Simulation summary

PbLiF3 (P6_3), gap: HSE06, wavelength: 589, thickness: 500 by r2SCAN+rVV10 with independent particles and HSE06's gap, at 589 nm → refractive index at 589 nm (for photon energies below the direct gap) 1.80, Δn at 589 nm (for hν < direct Eg) 0.021
CsPH2 (P21/m), gap: G0W0, wavelength: 589, thickness: 500 by r2SCAN with independent particles and G0W0's gap, at 589 nm → refractive index at 589 nm (for photon energies below the direct gap) 1.70, Δn at 589 nm (for hν < direct Eg) 0.084
K5As2O4N9 (P1), gap: HSE06, wavelength: 589, thickness: 500 by r2SCAN+rVV10 with independent particles and HSE06's gap, at 589 nm → refractive index at 589 nm (for photon energies below the direct gap) 1.78, Δn at 589 nm (for hν < direct Eg) 0.541
NaBaH3 (I4/mcm), gap: HSE06, wavelength: 589, thickness: 500 by r2SCAN with independent particles and HSE06's gap, at 589 nm → refractive index at 589 nm (for photon energies below the direct gap) 2.02, Δn at 589 nm (for hν < direct Eg) 0.047
LaCuS2 (P21/c), gap: HSE06, wavelength: 589, thickness: 500 by r2SCAN with independent particles and HSE06's gap, at 589 nm → refractive index at 589 nm (for photon energies below the direct gap) 3.07, Δn at 589 nm (for hν < direct Eg) 0.200
KAlTiO4 (P-3), gap: HSE06, wavelength: 589, thickness: 500 by r2SCAN with independent particles and HSE06's gap, at 589 nm → refractive index at 589 nm (for photon energies below the direct gap) 1.71, Δn at 589 nm (for hν < direct Eg) 0.012
Cs2LiIrC6N6 (Fm-3m), gap: HSE06, wavelength: 589, thickness: 500 by r2SCAN+rVV10 with independent particles and HSE06's gap, at 589 nm → refractive index at 589 nm (for photon energies below the direct gap) 1.73, Δn at 589 nm (for hν < direct Eg) 0.000
Sr2BN2Cl (Pnma), gap: G0W0, wavelength: 589, thickness: 500 by r2SCAN+rVV10 with independent particles and G0W0's gap, at 589 nm → refractive index at 589 nm (for photon energies below the direct gap) 1.83, Δn at 589 nm (for hν < direct Eg) 0.127